Relaxed structures from a DFT study of these cases:
- C on O's site with added H near the interface of amorphous Al2O3 on amorphous InGaZn4O7
- C on O's site near the interface of amorphous Al2O3 on amorphous InGaZn4O7

They can include metastable forms and reference structures, such as a clean host or a free molecule. Learned potentials proposed many of the starting structures, and made any amorphous part.

A periodic cell (Al52CGa11HIn11O154Zn44, charge +3), relaxed in HSE06:
274
Lattice="11 0 0 0 11 0 0 0 25.5228" pbc="T T T"
O 2.112 0.277 0.002
Al 3.556 1.296 0.006
Zn 0.523 1.367 0.119
O 5.513 3.924 0.129
Zn 3.527 4.322 0.061
Zn 2.397 6.803 0.109
Al 10.603 4.622 0.303
O 8.5 7.629 0.289
Ga 6.624 0.493 0.413
In 7.281 5.674 0.45
Zn 10.54 7.883 0.375
Zn 5.036 8.578 0.357
O 6.967 9.714 0.592
O 3.15 8.755 0.715
Zn 8.57 2.378 1.322
O 2.928 5.579 1.435
O 5.97 7.103 1.446
O 3.895 1.827 1.661
O 10.393 1.691 1.8
O 7.686 4.1 1.921
O 6.808 1.381 2.045
O 10.682 4.595 2.129
O 0.684 7.669 2.146
In 7.729 8.435 2.057
In 5.58 3.145 2.251
Zn 4.397 6.425 2.459
Zn 2.283 8.899 2.485
Zn 1.283 5.811 2.554
Zn 10.741 0.054 2.738
O 9.371 9.67 2.942
Ga 3.006 0.945 3.047
Zn 0.345 2.897 3.13
O 1.608 10.651 3.082
O 4.765 4.748 3.373
Zn 6.132 0.377 3.544
In 8.908 4.738 3.543
O 8.714 6.897 3.502
O 3.528 7.793 3.587
Zn 10.444 8.045 3.565
O 4.317 10.718 3.585
O 2.113 2.439 3.763
O 6.837 9.062 3.78
O 5.018 2.196 4.285
Zn 4.921 8.896 4.319
O 1.808 5.447 4.474
Ga 8.758 10.392 4.61
O 10.288 3.537 4.735
O 10.3 0.433 4.833
In 3.353 3.794 4.772
O 7.395 4.158 4.768
Zn 5.883 5.328 4.917
Ga 7.731 7.726 4.925
O 7.369 0.507 5.068
Zn 2.343 7.306 5.107
O 0.612 8.346 5.069
Zn 0.974 10.372 5.282
Zn 4.356 0.511 5.528
O 6.22 7.044 5.578
O 8.822 8.938 5.742
In 6.51 2.598 5.766
O 2.533 0.342 6.011
Zn 9.693 1.931 6.007
In 0.392 4.871 5.952
O 9.208 6.088 6.074
O 5.099 9.682 6.095
O 4.83 4.248 6.213
O 1.938 3.648 6.706
O 3.243 7.784 6.751
Zn 6.616 10.683 6.866
O 5.421 1.33 7.034
Zn 1.715 1.683 7.025
In 10.611 8.234 6.995
O 8.128 2.313 7.113
Zn 5.219 8.003 7.058
C 8.896 5.588 7.189
Zn 2.918 9.697 7.323
O 0.916 9.809 7.349
O 0.797 6.385 7.4
O 10.881 1.646 7.615
O 9.71 4.669 7.625
H 7.262 4.029 7.728
Zn 4.953 4.982 7.983
Zn 2.595 6.852 8.276
O 6.729 4.168 8.524
O 5.62 6.784 8.473
O 7 9.876 8.521
Zn 4.306 1.131 8.608
Ga 2.18 3.842 8.57
Zn 7.478 6.132 8.555
Zn 0.227 10.982 8.7
Zn 7.129 2.143 8.761
Zn 10.087 2.888 8.812
O 2.653 2.113 8.908
In 8.698 8.781 8.913
O 3.942 10.261 8.855
Zn 10.848 5.874 9.037
O 3.338 5.127 9.094
O 0.577 4.076 9.505
O 9.69 10.409 9.784
O 5.769 1.453 9.921
O 2.5 7.742 9.926
O 8.737 2.297 10.105
Zn 5.934 10.292 10.149
O 7.745 7.266 10.151
O 1.343 0.025 10.293
Zn 5.699 7.354 10.357
O 10.66 7.035 10.472
In 3.013 9.661 10.655
Ga 8.742 0.543 10.915
In 2.241 1.737 11.07
Ga 1.3 7.321 11.227
O 4.946 8.914 11.215
Zn 3.611 5.145 11.266
Ga 5.425 2.425 11.439
O 3.761 3.216 11.476
Ga 8.359 3.543 11.476
O 6.595 3.877 11.451
Zn 0.482 4.453 11.538
Zn 10.94 10.082 11.459
O 7.29 10.687 11.489
O 9.57 4.871 11.672
Zn 9.011 7.087 11.661
O 3.659 0.367 11.784
O 5.075 6.234 11.893
O 1.847 5.766 12.113
O 1.345 8.914 12.097
O 9.99 0.571 12.222
O 0.824 2.706 12.238
O 9.48 8.76 12.606
Zn 6.467 5.325 12.854
O 8.463 2.531 13.033
Zn 4.81 7.921 12.974
Zn 7.833 9.696 13.062
O 5.655 1.646 13.187
Ga 10.28 2.062 13.271
Al 4.185 0.517 13.435
O 8.063 6.308 13.513
Zn 9.727 5.386 13.738
Zn 0.059 8.63 13.711
O 3.084 7.547 13.879
Zn 4.35 3.238 14.141
Al 2.092 6.081 14.081
O 6.433 8.387 14.075
Ga 7.083 2.38 14.239
Zn 1.658 2.683 14.22
O 0.271 6.694 14.189
O 3.23 1.627 14.284
O 2.777 4.42 14.261
O 4.279 9.968 14.328
O 10.496 3.785 14.359
O 6.224 4.08 14.377
O 0.24 1.325 14.579
O 7.24 10.711 14.641
Al 7.621 7.34 14.944
O 1.276 9.659 14.869
Al 2.893 8.929 14.954
Al 5.838 9.783 15.261
Al 0.389 0.002 15.636
O 9.111 7.823 15.795
O 7.801 1.897 15.856
Al 8.145 0.192 16.049
O 4.351 5.694 16.013
O 1.83 6.027 15.972
Al 0.186 6.734 16.033
O 9.723 10.423 15.983
Al 10.753 3.781 16.095
Al 5.909 4.802 16.083
O 4.604 3.239 16.181
Al 2.98 4.437 16.169
O 6.831 6.395 16.172
O 1.49 3.273 16.267
O 5.333 0.162 16.56
O 10.112 5.43 16.555
O 3.202 8.411 16.596
O 6.408 8.906 16.69
O 7.383 4.181 17.01
Al 9.738 8.955 16.979
Al 4.842 1.776 17.14
O 0.343 8.199 17.061
O 0.889 0.534 17.15
O 9.845 2.908 17.251
Al 3.51 6.508 17.4
Al 1.604 2.012 17.549
Al 8.579 5.36 17.539
Al 7.949 2.568 17.577
Al 6.425 7.456 17.773
Al 1.927 8.652 17.823
O 7.724 10.995 17.768
O 3.273 1.534 17.939
O 3.063 4.741 17.932
Al 6.071 10.236 17.977
O 6.16 2.338 18.24
O 5.028 6.553 18.413
O 7.786 6.596 18.535
O 2.407 7.194 18.617
O 9.467 9.418 18.672
O 1.084 2.951 18.94
O 2.209 10.016 18.854
O 8.793 1.894 19.094
Al 10.195 3.072 19.102
O 9.166 4.574 19.1
O 5.955 8.811 19.06
Al 3.295 0.34 19.245
O 5.054 0.116 19.316
Al 8.923 0.13 19.251
Al 2.486 4.193 19.471
Al 5.706 3.102 19.74
O 3.902 3.102 20.092
O 6.424 4.696 20.059
O 1.108 5.287 20.057
Al 8.155 5.62 20.128
Al 5.162 5.934 20.058
Al 9.972 8.503 20.074
O 0.696 8.398 20.159
O 10.644 0.226 20.274
Al 1.982 6.953 20.311
Al 1.157 10.131 20.41
O 9.284 7.002 20.464
Al 4.995 8.651 20.537
O 3.543 5.577 20.624
O 7.729 10.805 20.571
Al 6.07 0.332 20.83
O 2.407 0.429 20.789
O 10.502 3.01 20.951
O 3.27 8.339 20.956
O 5.845 2.046 21.155
O 5.809 7.17 21.172
Al 0.543 4.346 21.4
Al 10.714 1.405 21.667
O 9.477 9.17 21.669
O 5.274 9.975 21.654
Al 4.174 2.596 21.816
O 8.346 5.523 21.995
O 2.145 3.755 22.052
O 1.788 6.617 22.116
Al 8.979 7.271 22.183
Al 8.358 10.465 22.24
O 0.915 10.059 22.365
O 9.214 1.089 22.538
Al 3.241 5.335 22.476
Al 2.302 0.307 22.575
Al 2.916 8.075 22.702
O 3.906 1.135 22.788
O 4.631 4.045 22.775
O 6.802 0.301 23.022
O 1.02 1.605 22.962
O 10.769 4.799 22.951
Al 5.905 7.226 23.027
O 7.598 7.862 23.052
O 4.146 6.842 23.151
Al 8.937 4.55 23.283
O 10.37 7.471 23.288
Al 10.563 9.292 23.349
O 7.515 3.359 23.358
Al 5.023 10.557 23.364
Al 7.866 1.647 23.51
O 3.222 9.833 23.479
Al 0.754 6.349 23.609
Al 1.598 3.273 23.761
Al 5.97 4.155 23.888
O 8.903 9.896 23.921
O 2.275 5.108 24.096
O 6.409 5.829 24.086
O 5.732 8.841 24.102
O 1.861 7.871 24.161
Al 7.652 8.831 24.563
O 2.95 2.708 24.769
Al 2.061 9.539 24.968
O 5.004 0.383 25.071
O 0.353 3.208 25.107
O 9.008 4.762 25.061
O 0.241 9.525 25.068
O 7.995 1.481 25.239
O 0.343 6.148 25.413

A periodic cell (Al52CGa11HIn11O154Zn44, charge +2, net moment 1 μB), relaxed in HSE06:
274
Lattice="11 0 0 0 11 0 0 0 25.5228" pbc="T T T"
Zn 0.585 1.368 0.069
O 5.597 3.986 0.064
Al 10.688 4.624 0.322
O 8.564 7.652 0.342
Zn 2.273 6.997 0.384
Zn 10.566 7.925 0.427
Zn 5.116 8.614 0.384
Ga 6.677 0.492 0.543
In 7.413 5.744 0.457
O 7.045 9.717 0.646
O 3.246 8.857 0.742
Zn 8.658 2.438 1.338
O 3.046 5.606 1.418
O 6.037 7.142 1.407
O 4.022 1.932 1.595
O 10.439 1.619 1.712
O 7.82 4.165 1.975
O 6.869 1.488 2.125
In 5.732 3.263 2.065
O 10.81 4.558 2.12
O 0.961 7.612 2.076
In 7.734 8.419 2.215
Zn 4.516 6.426 2.43
Zn 10.742 10.9 2.537
Zn 1.4 5.697 2.591
Zn 2.502 8.934 2.579
O 9.609 9.361 2.849
Ga 3.093 0.982 2.896
O 1.695 10.704 2.897
Zn 0.347 2.789 3.088
O 4.959 4.717 3.317
O 8.135 6.86 3.584
O 3.866 7.889 3.572
Zn 10.712 7.866 3.575
O 4.388 10.871 3.58
O 2.187 2.424 3.694
In 8.978 4.882 3.69
O 7.052 9.756 3.673
Zn 6.278 0.639 3.801
O 2.153 5.45 4.415
Zn 5.298 8.99 4.395
Ga 8.759 10.269 4.495
O 10.373 0.331 4.561
O 5.094 2.2 4.736
O 10.305 3.405 4.674
In 3.493 3.761 4.656
O 10.345 6.292 4.771
Zn 5.899 5.648 4.857
O 1.084 8.516 4.89
Zn 1.13 10.479 4.907
O 7.465 4.5 5.097
Zn 2.724 7.317 5.067
O 7.793 0.696 5.368
Zn 4.254 0.539 5.499
Ga 8.066 7.314 5.455
O 6.198 7.436 5.492
In 0.547 4.854 5.671
O 9.059 8.911 5.677
Zn 9.59 1.77 5.753
O 2.46 0.211 6.136
O 4.708 4.605 6.122
O 5.174 9.944 6.112
In 6.386 3.135 6.213
In 10.823 7.965 6.524
O 1.847 3.518 6.645
O 3.368 7.785 6.821
Zn 6.748 10.855 6.87
Zn 1.559 1.601 7.035
H 8.652 3.907 6.983
O 8.635 2.952 7.158
Zn 5.357 8.261 7.217
C 8.771 6.884 7.311
O 5.813 1.532 7.429
O 0.768 6.173 7.368
Zn 2.794 9.617 7.381
O 10.733 1.28 7.514
O 0.878 9.24 7.703
O 8.927 5.668 7.863
Zn 4.715 5.158 7.962
O 6.387 4.133 8.307
Zn 2.452 6.898 8.252
O 6.753 9.642 8.404
Ga 1.998 3.819 8.486
O 5.537 6.828 8.541
Zn 4.258 1.13 8.598
Zn 9.952 2.623 8.645
Zn 0.104 10.693 8.621
O 2.564 2.099 8.877
Zn 10.604 5.781 8.922
In 8.413 8.513 8.858
O 3.865 10.267 8.895
Zn 6.782 2.407 8.991
Zn 7.189 5.714 8.983
O 3.117 5.094 9.108
O 0.306 3.938 9.328
O 9.493 10.13 9.645
O 8.533 2.157 10.008
O 2.51 7.66 9.975
O 5.571 1.345 10.099
Zn 5.77 10.238 10.101
O 1.213 10.944 10.229
O 7.596 7.109 10.298
O 10.555 6.932 10.415
Zn 5.508 7.346 10.394
Ga 8.605 0.374 10.743
In 2.89 9.619 10.685
In 2.12 1.669 10.995
Zn 3.492 5.095 11.234
Ga 1.195 7.242 11.152
O 4.82 8.901 11.284
O 6.525 3.788 11.42
Zn 0.357 4.386 11.391
Zn 10.806 9.978 11.382
O 7.198 10.517 11.405
Ga 5.268 2.386 11.544
O 3.62 3.17 11.518
Ga 8.284 3.371 11.461
O 9.459 4.731 11.652
Zn 8.953 7.059 11.691
O 3.418 0.306 11.906
O 4.976 6.156 11.918
O 9.911 0.571 11.979
O 1.216 8.831 12.046
O 1.711 5.689 12.07
O 0.742 2.677 12.176
O 9.414 8.75 12.603
Zn 6.428 5.28 12.82
O 8.39 2.415 13.041
Zn 4.744 7.856 13.001
Zn 7.73 9.644 13.033
Ga 10.222 1.958 13.172
O 5.54 1.593 13.262
Al 4.035 0.478 13.518
O 8.033 6.258 13.514
Zn 9.674 5.269 13.688
Zn 0.018 8.595 13.679
O 2.997 7.495 13.856
Al 1.979 6.034 14.016
O 0.165 6.651 14.127
O 6.396 8.345 14.089
Zn 1.583 2.661 14.168
Zn 4.29 3.202 14.219
O 2.728 4.398 14.239
Ga 7.019 2.328 14.266
O 10.458 3.688 14.349
O 0.22 1.183 14.42
O 3.154 1.604 14.43
O 6.2 4.049 14.367
O 4.225 9.919 14.382
O 7.213 10.684 14.634
Al 7.613 7.301 14.942
O 1.239 9.581 14.874
Al 2.85 8.848 14.969
Al 5.813 9.757 15.272
Al 0.373 10.963 15.594
O 9.128 7.783 15.797
O 7.777 1.865 15.869
O 1.711 5.989 15.897
Al 8.123 0.158 16.048
O 4.311 5.692 16.003
Al 0.078 6.734 15.979
O 9.706 10.393 15.982
Al 10.721 3.764 16.083
Al 2.876 4.5 16.14
Al 5.877 4.775 16.09
O 4.641 3.241 16.214
O 1.454 3.258 16.246
O 6.81 6.374 16.177
O 10.059 5.396 16.526
O 5.339 0.144 16.58
O 3.186 8.349 16.609
O 6.441 8.899 16.694
O 7.368 4.159 17.026
Al 9.736 8.938 16.994
O 0.887 0.544 17.084
O 0.327 8.158 17.077
Al 4.854 1.769 17.158
O 9.83 2.888 17.255
Al 3.558 6.508 17.437
Al 1.618 2.002 17.525
Al 7.948 2.541 17.585
Al 8.571 5.325 17.553
Al 6.453 7.442 17.775
Al 1.91 8.62 17.846
O 7.738 10.989 17.783
O 3.282 1.522 17.947
O 3.021 4.762 17.904
Al 6.09 10.228 17.995
O 6.175 2.315 18.264
O 5.076 6.508 18.417
O 7.821 6.595 18.533
O 2.452 7.192 18.648
O 9.491 9.424 18.685
O 2.211 10.021 18.837
O 1.098 2.947 18.919
O 8.807 1.891 19.114
Al 10.211 3.064 19.106
O 9.197 4.575 19.111
O 5.963 8.79 19.054
Al 3.323 0.321 19.247
O 5.081 0.098 19.339
Al 8.946 0.129 19.268
Al 2.504 4.191 19.455
Al 5.739 3.112 19.754
O 3.936 3.136 20.072
O 6.477 4.701 20.082
O 1.158 5.289 20.081
Al 8.206 5.633 20.149
Al 5.222 5.945 20.087
Al 10.013 8.524 20.091
O 0.737 8.403 20.159
O 10.684 0.228 20.285
Al 2.044 6.961 20.342
Al 1.2 10.133 20.431
O 9.305 7.032 20.475
O 3.594 5.612 20.63
Al 5.041 8.667 20.56
O 7.765 10.801 20.591
O 2.459 0.42 20.798
Al 6.109 0.349 20.863
O 10.547 3.004 20.952
O 3.319 8.363 20.974
O 5.852 2.059 21.164
O 5.883 7.19 21.18
Al 0.604 4.326 21.408
Al 10.755 1.404 21.684
O 9.54 9.19 21.691
O 5.327 9.982 21.678
Al 4.167 2.639 21.823
O 2.232 3.73 22.026
O 8.429 5.533 22.014
O 1.855 6.657 22.135
Al 9.049 7.284 22.21
Al 8.406 10.465 22.269
O 0.974 10.068 22.381
Al 3.309 5.367 22.478
Al 2.361 0.317 22.594
O 9.264 1.093 22.568
Al 2.987 8.089 22.741
O 3.948 1.164 22.811
O 4.707 4.09 22.752
O 6.859 0.315 23.017
O 1.069 1.619 22.961
O 10.849 4.787 22.954
Al 5.985 7.263 23.047
O 4.229 6.86 23.145
O 7.677 7.907 23.076
O 7.596 3.361 23.347
Al 9.026 4.543 23.291
O 10.455 7.485 23.296
Al 10.631 9.305 23.379
Al 5.105 10.56 23.397
O 3.294 9.845 23.484
Al 7.915 1.645 23.557
Al 0.858 6.37 23.652
Al 1.656 3.308 23.755
Al 6.068 4.203 23.846
O 8.975 9.914 23.956
O 2.303 5.117 24.052
O 6.521 5.866 24.076
O 5.806 8.87 24.121
O 1.956 7.879 24.221
Al 7.73 8.851 24.627
O 3.046 2.786 24.727
Al 2.152 9.582 24.987
O 5.101 0.413 25.087
O 0.429 3.22 25.098
O 9.087 4.744 25.069
O 0.324 9.555 25.098
O 8.001 1.504 25.29
O 0.373 6.172 25.421
O 2.215 0.345 25.453
Al 3.661 1.371 25.461
Zn 3.582 4.445 25.5

A periodic cell (Al52CGa11HIn11O154Zn44, charge +2, net moment 1 μB), relaxed in HSE06:
274
Lattice="11 0 0 0 11 0 0 0 25.5228" pbc="T T T"
Zn 0.576 1.347 0.077
O 5.591 3.966 0.066
Al 10.684 4.614 0.306
O 8.562 7.658 0.322
Zn 2.277 6.984 0.366
Zn 10.567 7.912 0.4
Zn 5.102 8.591 0.365
Ga 6.661 0.496 0.542
In 7.413 5.742 0.453
O 7.044 9.724 0.634
O 3.24 8.848 0.735
Zn 8.665 2.404 1.341
O 3.045 5.6 1.402
O 6.025 7.139 1.395
O 4.034 1.901 1.61
O 10.442 1.583 1.734
O 7.827 4.138 1.927
O 6.872 1.46 2.143
In 5.746 3.249 2.081
O 10.818 4.54 2.105
O 0.961 7.598 2.062
In 7.74 8.441 2.174
Zn 4.512 6.41 2.427
Zn 1.416 5.681 2.579
Zn 2.492 8.915 2.568
Zn 10.745 10.883 2.603
Ga 3.107 0.952 2.914
O 9.607 9.334 2.907
O 1.7 10.677 2.94
Zn 0.38 2.779 3.065
O 4.905 4.684 3.306
O 8.124 6.802 3.454
In 8.996 4.827 3.643
Zn 10.74 7.831 3.572
O 3.839 7.865 3.568
O 4.406 10.832 3.586
O 2.195 2.395 3.698
O 7.068 9.689 3.719
Zn 6.294 0.605 3.825
O 2.156 5.43 4.408
Zn 5.257 8.976 4.383
O 10.372 0.254 4.634
O 10.328 3.377 4.647
Ga 8.767 10.203 4.565
In 3.482 3.724 4.699
O 10.317 6.271 4.74
O 5.075 2.153 4.765
Zn 5.88 5.568 4.834
O 7.387 4.324 4.878
O 1.064 8.469 4.922
Zn 1.143 10.426 4.965
Zn 2.716 7.293 5.08
Ga 7.979 7.334 5.231
O 7.807 0.65 5.403
O 6.154 7.376 5.438
Zn 4.248 0.502 5.515
In 0.543 4.844 5.65
O 9.006 8.775 5.748
Zn 9.614 1.758 5.752
O 5.203 9.92 6.114
O 2.462 0.205 6.167
In 6.409 3.104 6.209
O 4.733 4.564 6.154
O 1.861 3.514 6.625
In 10.823 7.912 6.578
O 8.441 6.185 6.688
H 8.677 3.99 6.76
O 3.36 7.791 6.83
Zn 6.738 10.864 6.911
Zn 1.554 1.603 7.059
O 8.696 3.072 7.067
Zn 5.338 8.257 7.219
O 0.793 6.144 7.347
Zn 2.76 9.604 7.429
O 10.713 1.323 7.526
O 5.833 1.556 7.47
O 0.829 9.295 7.665
C 8.938 6.633 7.829
Zn 4.801 5.165 7.991
O 6.506 4.2 8.318
Zn 2.471 6.855 8.255
O 6.745 9.663 8.434
Ga 1.991 3.859 8.467
O 5.594 6.853 8.543
Zn 4.239 1.15 8.612
Zn 9.925 2.704 8.618
Zn 0.079 10.732 8.63
O 2.547 2.132 8.879
Zn 10.409 5.777 8.876
In 8.388 8.535 8.907
O 3.857 10.286 8.896
Zn 6.737 2.469 9.045
Zn 7.327 5.792 8.99
O 3.16 5.091 9.095
O 0.294 4 9.301
O 9.49 10.144 9.656
O 2.499 7.692 9.944
O 8.521 2.183 9.981
O 5.545 1.359 10.115
Zn 5.769 10.259 10.129
O 1.216 10.963 10.22
O 7.565 7.19 10.401
Zn 5.513 7.359 10.403
O 10.576 6.854 10.475
Ga 8.611 0.407 10.736
In 2.888 9.64 10.695
In 2.098 1.694 10.999
Ga 1.212 7.25 11.142
Zn 3.501 5.094 11.252
O 4.811 8.919 11.291
O 6.508 3.78 11.428
Zn 0.339 4.448 11.354
Zn 10.812 10.007 11.396
O 7.204 10.564 11.419
O 3.609 3.177 11.533
Ga 8.268 3.365 11.463
Ga 5.249 2.383 11.573
O 9.438 4.716 11.674
Zn 8.98 7.093 11.721
O 3.399 0.331 11.921
O 9.943 0.632 11.934
O 4.978 6.167 11.924
O 1.226 8.845 12.036
O 1.738 5.707 12.074
O 0.741 2.737 12.171
O 9.435 8.8 12.615
Zn 6.44 5.295 12.815
O 8.378 2.4 13.039
Zn 4.748 7.865 13.004
Zn 7.733 9.663 13.033
Ga 10.226 1.996 13.164
O 5.527 1.597 13.285
Al 4.018 0.489 13.535
O 8.04 6.276 13.521
Zn 9.67 5.27 13.683
Zn 0.041 8.606 13.676
O 3.001 7.506 13.859
Al 1.982 6.044 14.005
O 0.164 6.66 14.12
O 6.4 8.358 14.089
Zn 1.585 2.679 14.154
Zn 4.292 3.21 14.233
O 2.732 4.408 14.241
Ga 7.017 2.336 14.273
O 0.23 1.183 14.388
O 10.442 3.688 14.356
O 6.207 4.062 14.365
O 4.225 9.928 14.388
O 3.146 1.614 14.457
O 7.217 10.693 14.639
Al 7.613 7.313 14.947
O 1.25 9.591 14.877
Al 2.857 8.853 14.975
Al 5.816 9.767 15.272
Al 0.379 10.98 15.58
O 9.131 7.793 15.8
O 7.777 1.873 15.875
O 1.708 6.001 15.89
Al 8.129 0.168 16.049
O 4.313 5.699 16.003
Al 0.072 6.743 15.971
O 9.713 10.406 15.978
Al 10.718 3.772 16.085
Al 2.865 4.518 16.135
Al 5.879 4.781 16.089
O 4.66 3.247 16.218
O 1.451 3.272 16.242
O 6.814 6.381 16.18
O 10.059 5.404 16.526
O 5.341 0.148 16.581
O 3.192 8.35 16.614
O 6.437 8.9 16.693
O 7.369 4.165 17.028
Al 9.743 8.951 16.989
O 0.887 0.559 17.073
O 0.33 8.164 17.072
Al 4.86 1.773 17.158
O 9.831 2.893 17.255
Al 3.563 6.515 17.437
Al 1.623 2.012 17.515
Al 7.95 2.55 17.587
Al 8.571 5.333 17.551
Al 6.455 7.445 17.776
Al 1.91 8.619 17.843
O 7.74 10.985 17.781
O 3.284 1.528 17.942
O 3.021 4.768 17.899
Al 6.09 10.229 17.992
O 6.181 2.314 18.268
O 5.078 6.512 18.42
O 7.82 6.597 18.537
O 2.453 7.192 18.647
O 9.495 9.425 18.682
O 2.205 10.025 18.829
O 1.101 2.949 18.915
O 8.809 1.891 19.113
Al 10.213 3.064 19.103
O 9.197 4.575 19.109
O 5.966 8.793 19.056
Al 3.319 0.324 19.238
O 5.077 0.098 19.334
Al 8.945 0.13 19.264
Al 2.504 4.191 19.448
Al 5.739 3.112 19.755
O 3.936 3.137 20.068
O 6.477 4.7 20.082
O 1.16 5.286 20.08
Al 8.206 5.632 20.146
Al 5.221 5.944 20.086
Al 10.013 8.52 20.086
O 0.738 8.401 20.155
O 10.682 0.227 20.282
Al 2.043 6.958 20.339
Al 1.197 10.132 20.423
O 9.311 7.027 20.472
O 3.594 5.609 20.631
Al 5.04 8.666 20.558
O 7.762 10.803 20.586
O 2.457 0.42 20.79
Al 6.104 0.35 20.856
O 10.549 3.001 20.948
O 3.317 8.361 20.972
O 5.849 2.058 21.163
O 5.879 7.189 21.179
Al 0.609 4.32 21.405
Al 10.753 1.401 21.68
O 9.537 9.188 21.684
O 5.323 9.984 21.674
Al 4.162 2.637 21.819
O 2.234 3.72 22.026
O 8.423 5.531 22.009
O 1.854 6.651 22.131
Al 9.046 7.281 22.205
Al 8.404 10.467 22.26
O 0.973 10.063 22.373
Al 3.307 5.362 22.479
Al 2.36 0.312 22.584
O 9.262 1.094 22.565
Al 2.984 8.087 22.736
O 3.945 1.161 22.804
O 4.703 4.084 22.756
O 10.848 4.783 22.947
O 6.857 0.312 23.016
O 1.068 1.61 22.958
Al 5.982 7.256 23.043
O 4.225 6.857 23.147
O 7.673 7.901 23.069
O 7.595 3.357 23.347
Al 9.023 4.54 23.282
O 10.452 7.482 23.291
Al 10.628 9.303 23.368
Al 5.099 10.565 23.39
O 3.289 9.844 23.482
Al 7.913 1.641 23.556
Al 0.854 6.361 23.642
Al 1.653 3.293 23.756
Al 6.065 4.194 23.851
O 8.973 9.914 23.945
O 2.3 5.106 24.05
O 6.512 5.859 24.077
O 5.803 8.868 24.114
O 1.95 7.875 24.213
Al 7.724 8.854 24.61
O 3.033 2.77 24.74
Al 2.146 9.577 24.983
O 5.093 0.409 25.082
O 0.413 3.198 25.092
O 9.089 4.758 25.053
O 0.318 9.552 25.087
O 7.993 1.497 25.29
O 0.374 6.162 25.412
O 2.209 0.332 25.475
Al 3.653 1.36 25.478
Zn 3.588 4.431 25.495
